Calculated properties

Task: estimate the DFT-HSE06 result for a Zn_Al center in cubic Al₃Co₃Si₄ [Im3̄m] (1 in every 12 substituted).
Answer: N(E) within ~0.4 eV of EF 0.211 states/eV per atom

Task: estimate the vdW-DF-C09 result for LaPd4ZnAl2 [R-3m].
Answer: N(E) within ~0.4 eV of EF 0.470 states/eV per atom

Q: What does PET-OMAD-S (machine-learned potential) give for the (111) surface plane of cubic InTi₃ [Pm3̄m] (4.7 Å thick film)?
A: The surface formation energy is 1.61 J m⁻².

Task: estimate the DFT-HSE06 result for Cd4HgS3Se2 [Imm2].
Answer: calculated band-gap energy 1.42 eV